DFT results

transition-state theory on RPBE with r2SCAN+rVV10's prefactor run on single indium atom on the (111) face of platinum (remark: the same calculation in r2SCAN+rVV10 missed its lab check on barriers; only a scale, as the barrier is under 3 kT) finished: rate constant k_hop(25 °C) per path, easiest direction = 8.6e+10 s⁻¹, rate constant k_hop(100 °C) per path, easiest direction = 1.5e+11 s⁻¹, rate constant k_hop(250 °C) per path, easiest direction = 2.9e+11 s⁻¹, rate constant k_hop(400 °C) per path, easiest direction = 4.1e+11 s⁻¹
r2SCAN run on IrSi (Pnma), V_Ir–F complex, fluorine with 1 Si and 1 Ir in its coordination shell (remark: rough, from a coarse k-mesh) finished: relaxation volume ΔV_rel = 2.8 Å^3
r2SCAN run on am-In2O3, O atom (bonded to 4 In; 3.52 Å from the defect) at an O vacancy holding one H (charge +1; as H on metal; the missing O was bonded to 4 In; nearest metals In at 2.0 Å, In at 2.4 Å, In at 2.5 Å, In at 2.6 Å and In at 3.4 Å) (remark: not checked against measurements; a learned potential made the glass; without the cell's charged background, about 0.2 eV higher per unit of positive charge; with the core hole its sign may differ) finished: O 1s XPS binding energy shift (initial-state approximation) referenced to the mean of all O sites in the defect-free film = 0.07 eV, defect-induced initial-state shift in the O 1s binding energy of the same atom = -0.11 eV
r2SCAN+rVV10 run on α-cristobalite SiO2(101) surface with 4.9 single silanol groups/nm², reaction O-GaCl2* + H2O → O-GaCl(OH)* + HCl (co-reactant's ligand exchange; following O-H* + GaCl3 → O-GaCl2* + HCl; the grafted Ga is bonded to one O and one OH of the surface), calculated in a cell of 1.63 square nanometers (remark: charges from the smooth valence density) finished: QTAIM charge on the reacting Ga atom at the transition state = 1.88 e, QTAIM charge on the reacting Cl atom at the transition state = -0.70 e, QTAIM charge on the reacting O atom at the transition state = -1.27 e, QTAIM charge on the reacting H atom at the transition state = 0.64 e
HSE06 on r2SCAN geometries run on amorphous phase of In-Ga-Zn-O with 1:2:1 cation stoichiometry, O atom (bonded to 1 In and 2 Ga; 2.95 Å from the defect) at an O vacancy (charge +2; the missing O was bonded to 1 In and 2 Ga; nearest metals In at 2.4 Å, Ga at 2.4 Å, Zn at 2.7 Å, Zn at 2.8 Å and Zn at 3.0 Å) (remark: such values missed their lab check; a learned potential made the glass) finished: C_Q(¹⁷O) = 6.01 MHz
LAK on r2SCAN geometries run on heavily silicon-doped BAs (F-43m, 2.3×10²¹ dopant atoms/cm³ on 6.25% of the boron sites), neutral dopants arranged periodically, fixed undoped r2SCAN cell, without spin-orbit interaction (remark: the same calculation in HSE06 missed its lab check; the Fermi level is uncertain) finished: E_F − E_V = 2.029 eV
HSE06 on r2SCAN geometries run on amorphous ternary oxide containing indium and zinc in a mole ratio of 1 to 3, In atom (bonded to 5 O; to 6 O without the defect; 2.38 Å from the defect) at an O vacancy holding one H (charge +1; as H on metal; the missing O was bonded to 1 In and 3 Zn; nearest metals Zn at 2.0 Å, Zn at 2.1 Å, In at 2.4 Å, Zn at 2.8 Å and Zn at 3.4 Å) (remark: such values missed their lab check, which had only other elements; a learned potential made the glass) finished: ¹¹⁵In quadrupolar coupling constant C_Q = -346 MHz
r2SCAN run on amorphous In-Zn oxide (In:Zn = 1:1), O atom (bonded to 2 In and 1 Zn; 3.55 Å from the defect) at an O vacancy with one H 4.1 Å away (charge -1; as H on metal; the missing O was bonded to 2 In and 2 Zn; the metals nearest to the vacant site are Zn at 1.6 Å, In at 1.8 Å, In at 2.5 Å, In at 3.1 Å and Zn at 3.3 Å) (remark: such values missed their lab check; a learned potential made the glass; metals trap two of the electrons, and in HSE06 such forms are almost never as stable as charge +1) finished: C_Q(¹⁷O) = 4.40 MHz, asymmetry parameter of the nuclear quadrupole interaction = 0.46
r2SCAN run on amorphous ternary oxide containing gallium and zinc in a mole ratio of 1 to 5, Zn atom (bonded to 4 O at 1.93 to 2.09 Å), defect-free, melt-quenched sample 7 (remark: such values missed their lab check; a learned potential made the glass) finished: electric quadrupole interaction constant C_Q(⁶⁷Zn) = -18.1 MHz, asymmetry parameter of the nuclear quadrupole interaction = 0.69
r2SCAN+rVV10 run on monolayer of SnS-type GeS containing an uncharged 180° domain wall, at -2% strain along the armchair axis with the other axis held, started between two rows, two walls per 6 cells (remark: not checked against measurements; the wall may be at a saddle, and functionals differ widely) finished: domain wall energy (negative if stripe domains are favored) = 177.88 meV/Å, maximum polar displacement between domain walls normalized to the single-domain value = 1.04
LAK on r2SCAN geometries run on amorphous ternary oxide containing gallium and zinc in a mole ratio of 1 to 1, Ga atom (bonded to 4 O; 3.16 Å from the defect) at an O vacancy holding one H (charge +1; as H on metal; the missing O was bonded to 2 Ga and 1 Zn; nearest metals Ga at 1.5 Å, Ga at 2.1 Å, Zn at 2.3 Å, Ga at 3.3 Å and Ga at 3.4 Å) (remark: such values missed their lab check; a learned potential made the glass) finished: ⁷¹Ga quadrupolar coupling constant C_Q = 16.5 MHz
PBEsol at r2SCAN's lattice run on zinc-blende CdTe (F-43m), (Vac_Cd–P_Te) defect complex, charge state -2, C_3v symmetry finished: mean P–Cd distance over 3 neighbors of the defect P atom in a 64-site cell with one k-point = 2.515 angstrom
r2SCAN on HSE06 geometries run on sinoite (N2OSi2), Co_Si, charge -2, spin 3/2, about C1 symmetry, nucleus: O with 1 Si at 1.56 Å and 1 Co at 1.87 Å, 1.87 Å from the atom with the most spin (remark: in a test radical the isotropic part was over 25% off the all-electron value) finished: Fermi contact hyperfine coupling a_iso of ¹⁷O = -17.0 MHz, anisotropic part b of the ¹⁷O hyperfine interaction (A∥ = a_iso + 2b) = -2.42 MHz
rev-vdW-DF2 run on Me-amd adsorbed on Co/Si-terminated CoSi2(110), Me-amd: N,N'-dimethylacetamidinate finished: q_Bader(ads) = -0.64 e, Δφ on adsorption at 1.21 nm² per adsorbate = -1.17 eV, highest harmonic wavenumber of the adsorbate = 3069 cm-1
HISS run on near-interface oxygen vacancy in a-ZrO2/a-SiO2, d = 3.0 Å from interface 2 into a-ZrO2, local coordination 4 × Zr (remark: one site in one model; shallow levels aren't counted; a lower structure may be missing) finished: equilibrium trap charge state with E_F at E_v of a-ZrO2 = 2 e, thermodynamically stable charge state for E_F at the a-ZrO2 CBM = 0.00 e
harmonic transition-state theory on RPBE//rev-vdW-DF2 run on reaction Ru(MeCp)2* → Ru(cyclo[C(CH2)CHCHCHCH])(MeCp)* + H* on Ru(0001) precovered with 10.1 H per nm², 1.59 nm² of surface per periodic cell (remark: the search may have missed a lower arrangement of the layer; any barrier to entering the layer is left out; may be too fast, as any rise to the separated fragments isn't counted) finished: log10 of the reactive sticking probability at 300 °C, assuming no blocking by the layer = -16.8
ωB97M-V/SMD//B3LYP-D4 run on H3PO4-assisted Si-O hydrolysis step in aqueous etching of SiO2 (modeled by the Si(OSiH3)F2-OSiH3 cluster), 3 additional explicit H₂O, etchant at 1 mol L⁻¹, associative reaction path (remark: this method missed its lab check) finished: gas-phase electronic contribution to ΔG‡ at 25 °C = -63.1 kJ mol⁻¹, continuum solvation term of the activation Gibbs energy ΔG‡ at 25 °C = 44.8 kJ mol⁻¹, zero-point vibrational energy (ZPVE) contribution to the Gibbs energy of activation at 25 °C = 8.7 kJ mol⁻¹, thermal enthalpy component of the free energy barrier at 25 °C = -4.8 kJ mol⁻¹
ωB97X-D3(BJ) run on post-reaction complex of the ligand exchange CoCl2 + Al(C2H5)3 → Co(C2H5)Cl + Al(C2H5)2Cl in the gas phase, quartet state finished: S − S(separated reactants) at 298 K and 1 bar = -162.3 J/(mol K), length of the additional Cl-Al bond between the two reactants = 2.30 angstrom, order of the additional chlorine-aluminum bond between the two reacting species from Mayer analysis = 0.60, Hirshfeld fragment charge (first reactant) = 0.10 e, spin density summed over the first reactant's atoms = 2.79
r2SCAN+rVV10 run on uncharged 180° domain wall in an SnS-type monolayer of Ge2STe (Ge and S above, Ge and Te below), initialized with the wall between two rows, supercell of 6 cells with two walls (remark: not checked against measurements; the wall may be at a saddle, and functionals differ widely) finished: domain wall energy (negative if stripe domains are favored) = 121.96 meV/Å, maximum polar displacement between domain walls normalized to the single-domain value = 0.97
r2SCAN run on Ni2Si (Pnma), vacancy-mediated Rh diffusion, at a Ni lattice site with a paired Ni vacancy, cell axes ordered b < a < c, rich limits bounded by the pure elements or by spontaneously forming vacancies, no competing compounds included (remark: this method missed its lab check; diffusion in real samples may be far faster) finished: Q with thermal equilibrium vacancies (Ni-rich limit) = 2.30 eV, Q with thermal equilibrium vacancies (Si-rich limit) = 1.51 eV
ωB97M-V/C-PCM//B3LYP-D4 run on Si–N bond cleavage in SiF3-NHSi(CH3)3 (a cluster model of SiCN) by HF2⁻ in aqueous solution, 3 additional explicit H₂O, etchant at 1 mol L⁻¹, associative reaction path (remark: this method missed its lab check; the change with temperature is unreliable; ωB97M-V's Si-N barriers are far below those from measured etch rates) finished: log₁₀(k_TST/s⁻¹) per bond (80 °C, [etchant] = 1 M) = 6.1
r2SCAN run on IrO2 (P42/mnm), Hf on Ir's site (remark: not checked against measurements) finished: solution energy of Hf relative to bulk Hf and bulk Ir = -7.37 eV
scalar-relativistic r2SCAN run on isolated neutral Os–Tl atom pair, best candidate found for the electronic ground state finished: energy spacing of the two most stable electronic configurations identified at an interatomic distance of 1.5 Å = 0.21 eV, energy spacing of the two most stable electronic configurations identified at an interatomic distance of 1.6 Å = 0.37 eV, energy spacing of the two most stable electronic configurations identified at an interatomic distance of 1.8 Å = 0.01 eV, energy spacing of the two most stable electronic configurations identified at an interatomic distance of 2.2 Å = 0.39 eV, energy spacing of the two most stable electronic configurations identified at an interatomic distance of 2.4 Å = 0.39 eV
r2SCAN+rVV10 run on otherwise clean (10-10) surface of β-Si3N4 at an adsorbed HBr coverage of 6.8 nm⁻², simulation cell with a 1.32 nm² cross-section parallel to the surface (remark: a rebuilt layer, which a real surface needn't reach) finished: shift of the vacuum level from the unmodified surface, relative to the potential deep in the slab = -0.46 eV
LAK on r2SCAN geometries run on amorphous phase of In-Ga-Zn-O with 3:1:2 cation stoichiometry, O atom (bonded to 3 Ga; 2.86 Å from the defect) at interstitial H (charge -1; as a hydroxyl; nearest metals Ga at 2.3 Å, Zn at 2.6 Å, In at 2.7 Å, Ga at 2.8 Å and In at 2.8 Å) (remark: such values missed their lab check; a learned potential made the glass; it may ionize in a larger cell; metals trap two of the electrons, and in HSE06 such forms are almost never as stable as charge +1) finished: C_Q(¹⁷O) = 6.10 MHz
r2SCAN+rVV10 run on initially bare Si(111), with adatoms and rest atoms (2×2), after adsorbing 5.2 Br per nm², reaction HBr(g) → Br(surface) + 1/2 H2(g), 1.53 nm² cell (remark: this method missed its lab check on metals; a rebuilt layer, which a real surface needn't reach) finished: avg. reaction energy, zero to current coverage = -1.85 eV
r2SCAN molecular dynamics run on free-standing single-layer graphene, one impact of a neutral 50 eV Ar atom, incidence angle 0° from the normal, aiming point displaced 0.1 Å from the centre of the widest gap between the outermost atoms, closest approach of the incident line 1.32 Å to one topmost C and 1.36 Å to another, substrate temperature 0 K (remark: not checked against measurements; one trajectory, not a mean) finished: exit energy of the reflected Ar = 2.00 eV, final-to-initial energy ratio of scattered Ar = 4.0 %, outgoing angle of the reflected argon atom with respect to the surface normal = 20 °, lab-frame scattering angle of reflected Ar w.r.t. its incident direction = 160 °
B3LYP-D4/C-PCM run on first activated complex formed as H3PO4 splits the aluminum–nitrogen bond of AlF2(H2O)-NHAl(OH)2(H2O) (a cluster mimicking AlN) in aqueous solution, 3 further explicit waters, etchant at 1 mol/L, a path on which the metal first binds the new group; at this point: Al-O forms finished: Al–N distance to the leaving group = 1.890 angstrom, absolute value of the imaginary frequency = 69 cm-1, Al-O distance (forming bond) = 2.691 angstrom, angle between the forming bond and the leaving-group bond = 79 °
r2SCAN molecular dynamics run on ordered In0.5Ga0.5As, Ga recoil, CuAu-ordered zinc-blende lattice, recoiling atom coordinated by 4 As, 144-atom supercell at 0 K, launched roughly 3° away from [100] (51° from the nearest bonded neighbour), 1.9 Å impact parameter on the As atom 4.5 Å ahead, one trajectory, recoil energy 17.2 eV finished: potential energy increase ΔU with respect to the ideal lattice after 6.22 fs = 0.74 eV, potential energy increase ΔU with respect to the ideal lattice after 7.89 fs = 1.14 eV, potential energy increase ΔU with respect to the ideal lattice after 11.29 fs = 2.08 eV, potential energy increase ΔU with respect to the ideal lattice after 18.45 fs = 3.73 eV, potential energy increase ΔU with respect to the ideal lattice after 26.06 fs = 4.18 eV, potential energy increase ΔU with respect to the ideal lattice after 39.85 fs = 4.27 eV
r2SCAN run on amorphous phase of In-Ga-Zn-O with 1:3:2 cation stoichiometry, O atom (bonded to 2 In and 2 Zn; 2.92 Å from the defect) at an O vacancy (charge +2; the missing O was bonded to 1 In, 2 Ga and 1 Zn; nearest metals In at 2.1 Å, Zn at 2.3 Å, Ga at 2.4 Å, Ga at 2.4 Å and In at 2.8 Å) (remark: such values missed their lab check; a learned potential made the glass) finished: C_Q(¹⁷O) = -1.59 MHz, asymmetry parameter of the nuclear quadrupole interaction = 0.34
HSE06 run on •N≡Si2Al dangling bond with an added F, near the interface of Si3N4 on polar-face Al0.25Ga0.75N, a-Si3N4, 1.1 Å from interface 1 on metal-polar Al0.25Ga0.75N(0001) (remark: one site in one model; a lower structure may be missing; the passivant doesn't stay bonded at the defect; the defect moves or rebonds away from this site; this method missed its lab check) finished: (-1/-2) charge transition level above the VBM of Al0.25Ga0.75N = 1.89 eV
rev-vdW-DF2 run on the reaction Rh(CH2CHCHCH2)(Cp)* → Rh(CH2CHCCH2)(Cp)* + H* on Rh(211) precovered with 7.3 CO per nm², 1.78 nm² cell finished: C-H bond length in the transition state (breaking bond) = 1.47 angstrom, abs(ν_imag) at the TS, rigid slab = 886 cm-1, net adsorbate charge at the transition state from Bader analysis = 0.61 e, zero-point vibrational energy correction to the forward reaction barrier = -0.16 eV